Cs2SnCl3Br (I4mm) / MACE-MPA-0 (machine-learned potential) / formation enthalpy: -1.68 eV/atom